the reaction TiCl4* + AlCl2* → AlCl3* + TiCl3* on Al-terminated γ-TiAl(110) was studied in rev-vdW-DF2, where its breaking Ti-Cl bond distance at the TS equals 3.24 Å, its chlorine-aluminum distance in the activated complex (bond being formed) equals 2.32 Å, its rigid-slab imaginary frequency at the first-order saddle point, given as a positive number equals 29 cm^-1, its net adsorbate charge at the transition state from Bader analysis equals -2.30 e and its ΔE_ZPE‡ for the forward reaction equals -0.01 eV.
the reaction TiCpCl3* + Al* → TiCpCl2* + AlCl* on Al-terminated Al3Ti(110) was studied in rev-vdW-DF2 (remark: a lower path, on which other bonds change too, may exist), where its breaking Ti-Cl bond distance at the TS equals 2.57 Å, its chlorine-aluminum distance in the activated complex (bond being formed) equals 3.02 Å, its rigid-slab imaginary frequency at the first-order saddle point, given as a positive number equals 37 cm^-1, its net adsorbate charge at the transition state from Bader analysis equals -1.29 e and its ΔE_ZPE‡ for the forward reaction equals -0.01 eV.